CaCu5-type LaCu5 (space group P6/mmm) / r2SCAN (remark: metallic, and in good metals electrons carry most of the heat) / electronic contribution to the thermal conductivity at 300 K (Wiedemann–Franz law): 31.00 W m⁻¹ K⁻¹ / Debye-averaged speed of sound: 2.19 km s⁻¹ / highest acoustic velocity v_max over all propagation directions: 4.41 km s⁻¹ / min. single-crystal sound speed (all directions): 1.93 km s⁻¹ / polycrystalline acoustic impedance: 34.8 MRayl / minimum lattice thermal conductivity at 300 K (Cahill model): 0.68 W m⁻¹ K⁻¹
B1 zirconium mononitride / r2SCAN (remark: metallic, and in good metals electrons carry most of the heat) / electronic contribution to the thermal conductivity at 300 K (Wiedemann–Franz law): 50.00 W m⁻¹ K⁻¹ / Debye-averaged speed of sound: 5.13 km s⁻¹ / highest acoustic velocity v_max over all propagation directions: 8.75 km s⁻¹ / min. single-crystal sound speed (all directions): 4.16 km s⁻¹ / polycrystalline acoustic impedance: 58.6 MRayl / minimum lattice thermal conductivity at 300 K (Cahill model): 1.39 W m⁻¹ K⁻¹